DFT results

optB88-vdW//rev-vdW-DF2 run on the reaction NH3* + F* → NH2* + HF* on Ir(211) (remark: the same calculation in rev-vdW-DF2 missed its lab check; a lower minimum lies just before the saddle) finished: activation energy relative to the separately adsorbed reactants = 0.83 eV
RPBE//rev-vdW-DF2 run on surface reaction CH2CHCHCHO(ads) + O(ads) → CH2CHCHCO(ads) + OH(ads) on Ru(0001) finished: activation energy relative to the separately adsorbed reactants = 1.45 eV
RPBE//rev-vdW-DF2 run on reaction Mo((CH3)3CN)2(N(CH3)2)2* + H* → Mo((CH3)3CN)2(N(CH3)2)* + HN(CH3)2* on Mo(321) (remark: only an estimate, as no saddle converged) finished: activation energy relative to the separately adsorbed reactants = 2.23 eV
r²SCAN+rVV10//rev-vdW-DF2 run on the reaction Rh(EtCp)(CO)2* + O* → Rh(EtCp)(CO)* + CO2* on Rh(111) (remark: the same calculation in rev-vdW-DF2 missed its lab check; the slab's lower magnetic state isn't used) finished: activation energy relative to the separately adsorbed reactants = 1.40 eV
r²SCAN+rVV10//rev-vdW-DF2 run on the reaction W(N(CH3)2)2* + H* → W(N(CH3)2)* + HN(CH3)2* on Si-terminated tetragonal WSi2(112) (remark: the same calculation in rev-vdW-DF2 missed its lab check; only an estimate, as no saddle converged) finished: activation energy relative to the separately adsorbed reactants = 1.65 eV
r²SCAN+rVV10//rev-vdW-DF2 run on the reaction SiBr* + H* → HBr* + Si* on Si-terminated C54-TiSi2(111) (remark: the same calculation in rev-vdW-DF2 missed its lab check; only an estimate, as no saddle converged) finished: activation energy relative to the separately adsorbed reactants = 1.62 eV